{"formula": "Ag₂Cu₄O₇F", "sg": "C2", "case": "far pair", "xc": "mBEEF", "density of electronic states g(E) within roughly 0.4 eV on either side of the Fermi level [states/eV per atom]": 0.431}
{"formula": "Ge₂SiC", "sg": "R3m", "xc": "PBEsol", "density of electronic states g(E) within roughly 0.4 eV on either side of the Fermi level [states/eV per atom]": 0.169}